Task: estimate the DFT (r2SCAN) result for Sc₂HfAl₃ (Imma).
Answer: heat of formation -0.43 eV atom⁻¹

Q: What does DFT (r2SCAN) give for Zr₃Bi₂Te (Cmcm)?
A: The heat of formation is -0.66 eV atom⁻¹.

Task: estimate the DFT (r2SCAN) result for Y₄Ni₃Au (Pmm2).
Answer: heat of formation -0.50 eV atom⁻¹

Q: What does DFT (r2SCAN) give for NiRuRh (C2/m)?
A: The heat of formation is 0.06 eV atom⁻¹.

Q: What does DFT (r2SCAN) give for Hf₃ZrBi₂P₂ (P3m1)?
A: The heat of formation is -0.97 eV atom⁻¹.

Q: What does r2SCAN+rVV10 give for PbSnS₂ (Pmc2₁)?
A: The heat of formation is -0.60 eV atom⁻¹.

Q: What does r2SCAN+rVV10 give for NaPmBr₄ (P2/m)?
A: The heat of formation is -1.99 eV atom⁻¹.

Q: What does DFT (r2SCAN) give for NbVPt₂ (P4/mmm)?
A: The heat of formation is -0.65 eV atom⁻¹.